Calculated properties

[transition-state theory on PBEsol] single Mn atom adsorbed on W(211) (remark: the same calculation in r2SCAN+rVV10 missed its lab check on barriers; the search for paths was incomplete; a saddle lies slightly off the traced path): rate per path of hopping in the easiest direction (25 °C) = 42000 s⁻¹, rate per path of hopping in the easiest direction (100 °C) = 1.7e+06 s⁻¹, rate per path of hopping in the easiest direction (250 °C) = 1.1e+08 s⁻¹, rate per path of hopping in the easiest direction (400 °C) = 1.1e+09 s⁻¹
[r2SCAN] a-InGaZnO (In:Ga:Zn = 1:4:1), O atom (bonded to 1 In, 1 Ga and 2 Zn; 3.88 Å from the defect) at interstitial H (charge +1; as a hydroxyl; nearest metals Ga at 2.4 Å, Zn at 2.5 Å, In at 2.6 Å, In at 2.8 Å and Zn at 3.4 Å) (remark: such values missed their lab check; a learned potential made the glass): quadrupole coupling C_Q of ¹⁷O = 4.21 MHz, field-gradient asymmetry η = 0.33
[HSE06] an In vacancy with added 3 H near the interface of amorphous HfO2 on amorphous In2O3, 3.0 Å into the amorphous In2O3 from interface 1 (remark: one site in one model; the glass itself may hold the carrier; this method missed its lab check): transition level above valence band of amorphous In2O3 (+2/0) = 1.42 eV
[ωB97M-V/SMD//B3LYP-D4] fourth transition state in the aqueous cleavage of the Zr-N bond of Zr(OH)3-NHZr(OH)3 (a cluster model of the oxidised surface of a nitride of Zr) by H2O2 (keeping its O-O bond), 3 further explicit waters, etchant at 1 mol/L, a path on which the metal first binds the new group; at this point: Zr-N breaks and H transfer: Zr-N Wiberg bond order (bond to the leaving group) = 0.05, intrinsic atomic orbital charge on the central Zr = 1.70 e, intrinsic atomic orbital charge on the leaving N = -0.94 e
[r2SCAN molecular dynamics] MoS2, molybdenum recoil atom, 2H phase, S coordination 6, 150 atoms, 0 K, r2SCAN+rVV10 a and c, Miller-Bravais recoil direction [-0.32 1 -0.68 -0.47], 16° from the nearest bond, impact parameter 0.7 Å relative to the S atom 2.3 Å ahead (remark: not checked against measurements; from the kinematics of one head-on collision with a free atom): minimum Xe ion energy to give the threshold recoil (for any lasting damage) = 22.1 eV, minimum electron energy to give the threshold recoil (for any lasting damage) = 596 keV
[HSE06] zinc-blende CdTe in F-43m, interstitial Te, net spin 0 μB at charge +2 and 1 μB at charge +1 (remark: the same atoms are lower as another defect; one vibration describes it poorly; from an extrapolated curve; such barriers missed their lab check, and real ones can be far lower): classical capture barrier from the configuration-coordinate curves (electron capture at charge +2) = 0.00 eV, Marcus capture barrier (electron capture at charge +2) = 0.03 eV, Marcus capture barrier (hole capture at charge +1) = 0.21 eV
[harmonic transition-state theory on optB88-vdW//rev-vdW-DF2] *AlH(CH3)2 → *AlH(CH3) + *CH3 on the Al-terminated (10-11) facet of Ni2Al3 (remark: the same calculation in rev-vdW-DF2 missed its lab check on barriers): log10 of the forward rate constant in s⁻¹ (200 °C) = 9.1, log10 of the forward rate constant in s⁻¹ (300 °C) = 9.6, log10 of the forward rate constant in s⁻¹ (400 °C) = 10.0, log10 of the backward rate constant in s⁻¹ (300 °C, per site at unit coverages) = 5.6, log10 of the reaction probability per collision from the gas (300 °C) = 0.0
[PBE0-D3(BJ)/SMD//B3LYP-D4] NH3-assisted aqueous H2O2 oxidation of Si-H in the Si(SiH3)2F-H model cluster of silicon, 3 additional explicit water molecules, 1 M preassociated etchant, stepwise oxidation (remark: this method missed its lab check; the change with temperature is unreliable): log10 of the Eyring rate per bond in s⁻¹ (80 °C, 1 mol/L of preassociated etchant) = 3.8
[PBEsol on HSE06 geometries] β-Si3N4, Pb substituting for Si (PbSi), charge -1, spin 1/2, about Cs symmetry, nucleus: Si with 4 N at 1.66 to 1.76 Å, 3.22 Å from the atom with the most spin, mean of 2 alike (remark: this charge is never the stable one): net spin on the atom (in its Voronoi cell) = 0.008 electrons
[RPBE] CoAl in No. 221, sheared along [001] on the (110) plane with hydrostatic pressure held at 4 GPa, remaining stresses relaxed, stress and strain referenced to the hydrostatically compressed crystal: true shear stress (at 1.4% shear strain) = 2.03 GPa, true shear stress (at 3.5% shear strain) = 5.03 GPa, true shear stress (at 7% shear strain) = 9.70 GPa, true shear stress (at 10.5% shear strain) = 13.8 GPa, true shear stress (at 14% shear strain) = 17.1 GPa, true shear stress (at 17.5% shear strain) = 19.5 GPa
[r2SCAN] In2O3 in the amorphous state, O atom (bonded to 3 In; 3.88 Å from the defect) at an O vacancy holding two H (charge +2; as one H on metal and a hydroxyl; the missing O was bonded to 4 In; nearest metals In at 2.0 Å, In at 2.3 Å, In at 2.4 Å, In at 2.9 Å and In at 4.0 Å) (remark: such values missed their lab check; a learned potential made the glass): quadrupole coupling C_Q of ¹⁷O = 5.34 MHz, field-gradient asymmetry η = 0.62
[LAK on r2SCAN geometries] amorphous In-Ga oxide (In:Ga = 1:1), H atom (neighbours Ga at 1.63 Å (which has 2 O), In at 2.14 Å (5 O), In at 2.43 Å (5 O); nearest O at 2.57 and 2.63 Å) at an O vacancy holding one H (charge 0; as H on metal; the missing O was bonded to 3 In and 1 Ga; nearest metals Ga at 1.7 Å, In at 2.2 Å, In at 2.7 Å, In at 2.8 Å and Ga at 3.5 Å) (remark: not checked against measurements; a learned potential made the glass; this form is never the stable one in HSE06): isotropic ¹H hyperfine coupling = 125 MHz, principal ¹H hyperfine value (smallest in size) = 120 MHz, principal ¹H hyperfine value (middle in size) = 123 MHz, principal ¹H hyperfine value (largest in size) = 133 MHz
[rev-vdW-DF2] Al[N(CH3)2]3 adsorbate on RuAl(110) with mixed Al/Ru termination (remark: this method missed its lab check): adsorption energy (negative if bound) = -2.96 eV, formation energy (against Al(s), CH4(g), NH3(g) and H2(g)) = 2.01 eV
[r2SCAN+rVV10] a shorted capacitor of wurtzite Al0.67Sc0.33N (0001) between Ti-ended TiN(111) electrodes, 8 cation planes thick, ordered alloy with zigzag chains of the rarer cation, rock-salt TiN strained to fit the film, abrupt single-domain model, with W in place of the metal of the electrode's first plane at its top interface, polarized toward the top interface, planes counted from the interface that the polarization points away from (remark: not checked against measurements; the electrode is strained by up to 5.6%; an electrode reconstructed): mean cation Bader charge in cation plane 7 = 2.22 e, mean cation Bader charge in cation plane 8 = 2.08 e
[r2SCAN+rVV10] wurtzite Al0.67Sc0.33N with Hf on 2.08% of the cation sites and C on 2.08% of the anion sites, σ = 0, Al31Sc16HfCN47 SQS (one configuration), homogeneous P reversal, wurtzite → h-BN-like → inverted wurtzite: volume per cation site (at the transition state) = 22.19 Å³, c/a ratio (at the transition state) = 1.281, calculated band gap (at the transition state) = 1.65 eV
[DD-PBE0 on HSE06 geometries] alpha-quartz SiO2 in No. 154, S-C pair (SO–CSi), charge -1, spin 1/2, about C1 symmetry, nucleus: Si with 4 O at 1.60 to 1.62 Å, 2.71 Å from the atom with the most spin (remark: a lower, rearranged state exists; the isotropic part lacks core polarization): isotropic ²⁹Si hyperfine coupling a = -7.69 MHz, axial ²⁹Si hyperfine coupling b (A∥ = a + 2b) = -1.80 MHz
[r2SCAN with half a core hole] gallium zinc oxide (amorphous, 1 Ga per 2 Zn), O atom (neighbours Zn at 1.90 Å (which has 4 O), Zn at 1.93 Å (4 O), Zn at 1.98 Å (4 O), Zn at 2.08 Å (4 O)), quench 7, defect-free, rearranged to lower energy, 1 eV broadening, energies calibrated to expt. ZnO peak (remark: not checked against measurements; a learned potential made the glass): peak cross-section of the O K-edge absorption (1st of 3 peaks) = 1.01 Mb, peak cross-section of the O K-edge absorption (2nd of 3 peaks) = 1.07 Mb, peak cross-section of the O K-edge absorption (3rd of 3 peaks) = 0.68 Mb
[r2SCAN on HSE06 geometries] wurtzite AlN in P63mc, Hg on Al's site, charge 0, spin 1/2, about C3v symmetry, nucleus: Hg with 4 N at 2.16 to 2.27 Å, part of the defect, 2.27 Å from the atom with the most spin (remark: the isotropic part lacks core polarization): isotropic ¹⁹⁹Hg hyperfine coupling a = -964 MHz, axial ¹⁹⁹Hg hyperfine coupling b (A∥ = a + 2b) = 123 MHz
[PBEsol on HSE06 geometries] Al2O3 on Al0.25Ga0.75N(0001), N vacancy (charge +1; 4.0 Å into the Al0.25Ga0.75N from the interface at the Ga face (0001) of Al0.25Ga0.75N; nearest its centre are Ga at 1.9 Å, Al at 2.0 Å and Ga at 2.0 Å) in a stack (remark: atoms' shifts narrowly missed their lab check; one small model of the interface; the glass has partly ordered): initial-state Ga 2p binding-energy shift caused by the defect (one atom 1.9 Å from the defect's centre) = 0.80 eV, initial-state Al 2p binding-energy shift caused by the defect (one atom 2.0 Å from the defect's centre) = 1.05 eV, initial-state Ga 2p binding-energy shift caused by the defect (one atom 2.0 Å from the defect's centre) = 0.86 eV, initial-state Al 2p binding-energy shift caused by the defect (one atom 2.1 Å from the defect's centre) = 1.03 eV, initial-state N 1s binding-energy shift caused by the defect (mean over 4 atoms 3.1 Å from the defect's centre, the lower in value of 2 sorts there) = 0.50 eV, initial-state N 1s binding-energy shift caused by the defect (mean over 2 atoms 3.1 Å from the defect's centre, the higher in value of 2 sorts there) = 0.57 eV
[r2SCAN-D4//rev-vdW-DF2] solid C4N4S4Si (SMILES S=C=N[Si](N=C=S)(N=C=S)N=C=S), molecular crystal, space group I41/a, Z = 8 in the primitive cell (remark: the same calculation in rev-vdW-DF2 missed its lab check on differences between like compounds; melting and decomposition are ignored; a very soft mode may overstate the entropy and pressure): log10 of the vapor pressure in Pa (25 °C) = 0.6, log10 of the vapor pressure in Pa (75 °C) = 3.2, log10 of the vapor pressure in Pa (125 °C) = 5.1, sublimation temperature at a vapor pressure of 1 Torr = 326 K
[PBEsol ΔSCF on r2SCAN+rVV10 geometries] bare GaN(10-10) surface, surface Ga atom (bonded to 3 N, and to O of the adsorbate; level with the adsorbate-free surface's top heavy atom; Ga-N 1.87 to 1.95 Å, Ga-adsorbate O 2.16 Å) beside intact adsorbed CO2, θ = 1.01 nm⁻² (remark: its lab check passed, but had no case like this): core-level Ga 2p3/2 binding-energy shift (relative to the substrate's own line) = 0.51 eV
[HSE06 on r2SCAN geometries] a-InGaZnO (In:Ga:Zn = 5:1:3), O atom (bonded to 2 In and 1 Zn; 3.89 Å from the defect) at an O vacancy (charge +2; the missing O was bonded to 1 In, 1 Ga and 1 Zn; nearest metals Ga at 1.8 Å, Zn at 2.1 Å, In at 2.4 Å, Zn at 3.3 Å and In at 3.4 Å) (remark: such values missed their lab check; a learned potential made the glass): quadrupole coupling C_Q of ¹⁷O = 3.65 MHz
[PBEsol on r2SCAN geometries] TiC in No. 225, Fe substituting for C (FeC): magnetic moment of Fe = 0 μB
[rev-vdW-DF2] an adlayer of atomic Cl on Rh(100), 1.16 nm² cell: work function (0.9 per nm²) = 5.31 eV, mean Bader charge per adsorbate (0.9 per nm²) = -0.39 e, work function (3.4 per nm²) = 5.10 eV, mean Bader charge per adsorbate (3.4 per nm²) = -0.39 e, work function (5.2 per nm²) = 5.30 eV, mean Bader charge per adsorbate (5.2 per nm²) = -0.39 e